First-principles data

An O atom (bonded to 3 In; 3.61 Å from the defect) at interstitial H (charge -1; as a hydroxyl; nearest metals Zn at 2.4 Å, In at 2.7 Å, Zn at 2.8 Å, In at 2.9 Å and In at 2.9 Å) in a-InGaZnO4 at a low density of 5.24 g/cm³ was studied in r²SCAN (remark: such values missed their lab check; a learned potential made the glass; it may ionize in a larger cell; metals trap two of the electrons, and in HSE06 such forms are almost never as stable as charge +1), where its ¹⁷O quadrupole coupling constant (C_Q) equals 6.21 MHz and its quadrupolar asymmetry parameter ηQ equals 0.21.
The reaction [C5H7O2]* + MoO2Cl2 → Cl* + [C5H7O2]MoO2Cl* at a full inhibitor layer of acetylacetone (enol) (bound by Hacac + OH* → C5H7O2* + H2O; 0.7 per nm²) on methylated amorphous SiO2 with 2.8 Si-CH3/nm² and 1.4 OH/nm² (model of SiOCH) (1.45 nm² periodic slab model) was studied in optB88-vdW//r²SCAN+rVV10 (remark: not checked against measurements; one patch of a glass that a learned potential made; the slab may have a lower form), where its ΔE_rxn (separated reactants → adsorbed products) equals 0.73 eV.